(111)-oriented LiPtZn₂ surface (space group Fm3̄m, cubic) | r²SCAN+rVV10 | surface energy: 1.33 J/m2
(153̄)-oriented Na₅Ta₁₂N₂₀ surface (space group C2/m, monoclinic) | r²SCAN | surface energy: 0.98 J/m2
yttrium pyrosilicate (space group Pcca, orthorhombic) | PBEsol | bulk modulus: 121 GPa [expt.: Y2Si2O7 (γ, P21/c): bulk modulus = 112 GPa (ceramic)]
(100)-oriented Sr₂₉La₂O₃₂ surface (space group I4/mmm, tetragonal) | r²SCAN | surface energy: 0.63 J/m2
GeB6 (space group R-3m) | r²SCAN | magnetic moment: 0.00 μB/atom
Y2HfN2Se2 (space group I41/acd) | r²SCAN | volume: 18.7 Å³/atom
La3Th2Si3C (space group P63/mcm), (21-30) surface | r²SCAN | surface energy: 1.01 J/m2
MgNi10Pt17Ag8 (space group P-3m1) | r²SCAN (remark: the magnetic order is undecided) | largest atomic moment: 1.11 μB | magnetisation: 0.00 T | size of the spin polarisation at Fermi level: 0.00 % | lead of parallel spins over the best other order: -3.1 meV per magnetic atom
LaMn₂AsN (space group Cmcm, orthorhombic) | r²SCAN | density: 6.77 g/cm³ | energy above competing phases: 15 meV/atom | cohesive energy: 4.63 eV/atom | states at Fermi level: 0.41 per eV per atom
Te₄S₅ (space group C2, monoclinic) | r²SCAN+rVV10 | magnetic moment: 0.00 μB/atom
K₂BeC₆H₃ (space group P3̄c1, trigonal) | HSE06 | calculated band gap: 0.00 eV
Hf₄TaGe₃ (space group I4/mcm, tetragonal) | r²SCAN | shear modulus: 66 GPa | Young's modulus: 173 GPa